First-principles data

A C atom (bonded to 3 H and Al; C-Al 1.93 Å) of intact adsorbed AlMe2Cl on non-crystalline HfO2 carrying 6.7 fluorine atoms per nm² of surface (adsorbed at a surface density of 0.84 × 10¹⁴ per cm²) was studied in PBEsol ΔSCF on r2SCAN+rVV10 geometries (remark: not checked against measurements; one small patch, and a learned potential made the glass; the surface is metastable, as it has a lower form), where its C 1s core-level shift with respect to C bound to 3 H and Al in gaseous dimethylaluminum chloride equals -1.65 eV.